DFT results

NH<sub>2</sub>- and H-passivated Si(100)-2×1 with one of each per dimer, lined up on opposite sides of the dimer row, reaction N-H* + AlMe3 → N-AlMe2* + CH4 (first ligand exchange), cell area 1.18 nm² / transition-state theory on rev-vdW-DF2//r2SCAN+rVV10 (remark: r2SCAN+rVV10 missed its lab check on barriers) / log10(r/s⁻¹) per free site from the gas at 1 Torr and 200 °C 1.9 / log10(r/s⁻¹) per free site from the gas at 1 Torr and 300 °C 1.4 / log10(r/s⁻¹) per free site from the gas at 1 Torr and 400 °C 1.1 / common logarithm of the rate coefficient in s⁻¹ for reaction from the adsorbed state at T = 100 °C 0.3 / common logarithm of the rate coefficient in s⁻¹ for reaction from the adsorbed state at T = 200 °C 2.9 / common logarithm of the rate coefficient in s⁻¹ for reaction from the adsorbed state at T = 300 °C 4.6
a-SiO<sub>2</sub> with 4.1 OH/nm², etch step (*O)Si(OH)3 + H2O(g) → *OH + Si(OH)4(g) (H2O breaking the last Si-O back bond, with a neighbouring group of the surface as the proton's relay; once the site has reacted with 1 H2O), Si site with initial Si–O bond lengths of 1.61, 1.62, 1.63 and 1.64 Å, cell area 1.45 nm² / transition-state theory on HSE06-D3(BJ)//r2SCAN+rVV10 (remark: r2SCAN+rVV10 missed its lab check on barriers; one patch of a glass that a learned potential made; one site of one small amorphous model; the products lie above the transition state; the surface is metastable, as it has a lower form) / log10(rate/s⁻¹) per free site, from the gas at 1 Torr and 25 °C -10.4 / log10(rate/s⁻¹) per free site, from the gas at 1 Torr and 250 °C -5.5 / log10(rate/s⁻¹) per free site, from the gas at 1 Torr and 600 °C -2.8 / log10 of the unimolecular rate constant in s⁻¹ at 25 °C, adsorbed state to transition state -8.6 / log10 of the unimolecular rate constant in s⁻¹ at 250 °C, adsorbed state to transition state 0.1 / log10 of the unimolecular rate constant in s⁻¹ at 600 °C, adsorbed state to transition state 4.6